First-principles data

According to r²SCAN+SOC, WCo2 (C2/m) has a density of electronic states g(E) within roughly 0.2 eV on either side of the Fermi level of 1.012 states/eV per atom.